We ran r2SCAN+SOC on a (110) slab of ZnLa$_{2}$Ca (#99) (12.9 Å slab) and found that its WF is 2.8 eV.